formula & symmetry & method & remark & highest zone-center phonon [cm⁻¹] \\
\hline
PdAu$_8$ & I4/mmm, No. 139 & EAM (force field) & without LO-TO splitting & 130 \\
Ba2PoMnO6 & Fm-3m & PBEsol & not the ground state; without LO-TO splitting & 678 \\
La$_4$Ga$_2$Al & R-3m, No. 166 & SevenNet-l3i5 (machine-learned potential) & without LO-TO splitting & 246 \\
Sr$_5$Sn$_2$ & C2/c, No. 15 & PET-OMat-S (machine-learned potential) & without LO-TO splitting & 126 \\